La$_2$NiIrO$_6$ (001) surface (P2$_1$/c), 2 O termination above NiIr
functional: DFT (r2SCAN)
electron work function: 5.11 eV

monoclinic zirconium dioxide, $\mathrm{F_{O}}$-$\mathrm{Hf_{Zr}}$ complex
functional: DFT (r2SCAN)
ΔE relative to the closest pair (lowest found, q = +1, d = 3.61 Å): 0.01 eV
ΔE relative to the closest pair (lowest found, q = +1, d = 3.75 Å): 0.00 eV
ΔE relative to the closest pair (lowest found, q = +1, d = 3.96 Å): 0.00 eV
ΔE relative to the closest pair (lowest found, q = +1, d = 4.31 Å): 0.00 eV
ΔE relative to the closest pair (lowest found, q = +1, d = 4.57 Å): 0.00 eV
ΔE relative to the closest pair (lowest found, q = +1, d = 4.81 Å): 0.00 eV

tetragonal terbium cobalt boride TbCo₂B₂(103) slab (No. 139), Co-terminated, with TbB₂ beneath
functional: DFT (r2SCAN)
tensile surface stress τ averaged over in-plane directions: 1.4 N/m

NaCl-type barium selenide (210) surface, a half layer of BaSe termination above BaSe, from the bulk band edges
functional: r2SCAN+rVV10
VBM depth below vacuum: 4.60 eV
observed: BaSe (cubic, Fm-3m): ionisation energy 4.7 eV (298 K, photoelectric threshold)

ordered Cd$_{0.5}$Zn$_{0.5}$Se (P$\bar{4}$m2), $\mathrm{N_{Se}}$, under the most favorable growth conditions for the defect
functional: r2SCAN+rVV10 with HSE06 band edges
remark: further charges may be stable
E$_{form}$ (E$_F$ at midgap): 2.37 eV

chalcopyrite-type zinc silicon phosphide, $\mathrm{As_{Si}}$
functional: r2SCAN with HSE06 band edges
number of unpaired electrons per defect of charge +1: 0.00
number of unpaired electrons per defect of charge 0: 1
number of unpaired electrons per defect of charge -1: 0.00

14H-SiC (P3m1), (10-11) surface, ending in SiC (out of Si3C3) over Si, C (out of SiC), Si (out of SiC), C, Si2C2 (out of Si3C3), Si, SiC, C, Si, C, SiC2 (out of Si2C2) and Si3C3 and, on the other side, ending in Si (out of Si2C2) over SiC (out of Si3C3), C (out of SiC), Si (out of SiC), Si2C2 (out of Si3C3) and Si2C2
functional: DFT (r2SCAN)
surface energy averaged over both terminations: 3.98 J/m^2
azimuthally averaged mean surface stress (tensile > 0): -1.0 N/m
observed: SiC (phase not stated): mean surface energy 2.8 J/m² (ceramic)

L21 Ni$_2$HfAl (100) surface, a half layer of Ni termination above HfAl
functional: DFT (r2SCAN)
vertical relaxation of surface nickel (negative towards the centre of the slab): -0.23 angstrom